Calculations on Mg₄RhAg₂ (space group R-3m, No. 166) with DFT-r2SCAN yield an optical dielectric constant (real part, 633 nm) of -12 and an imaginary part of the dielectric function at 633 nm of 18.
Calculations on ScNiCu₂ (space group I-4m2, No. 119) with DFT-r2SCAN yield a mean Bader basin volume V_Bader of Sc of 9.8 Å3, a mean Bader basin volume V_Bader of Ni of 14.7 Å3 and a mean Bader basin volume V_Bader of Cu of 14.3 Å3.